Crystal	Symmetry	Case	Theory	Remark	Result
AgMgBa3	Cmcm, #63	-	r2SCAN	-	product of resistivity and electron mean free path along the least favourable axis 68.6 ×10⁻¹⁶ Ω m²
cubic V2ZrO7	Pa-3, #205	positive charge carriers (holes)	HSE06+SOC	The holes are so heavy that they may hop rather than move in bands, which the calculation assumes	peak thermoelectric power factor per relaxation time at 600 K 16 ×10¹⁰ W/(m K² s)